cubic CdS (F-43m, No. 216) | DFT (PBE) (remark: doubtful: it includes the strain energy of another functional's geometry) | E − E$_{WZ}$ -1.07 meV/atom
zinc-blende ZnTe | optB86b-vdW | E − E$_{WZ}$ -7.07 meV/atom
CdSe (Fm-3m) | DFT (PBE) (remark: doubtful: it includes the strain energy of another functional's geometry) | E − E$_{WZ}$ 147.5 meV/atom
SiC (P6$_{3}$/mmc, No. 194) | revPBE (remark: doubtful: it includes the strain energy of another functional's geometry) | E − E$_{WZ}$ 797.9 meV/atom
B1 ZnO | DFT-LDA | E − E$_{WZ}$ 113.0 meV/atom
BN (P63/mmc) | rev-vdW-DF2 | E − E$_{WZ}$ 1751 meV/atom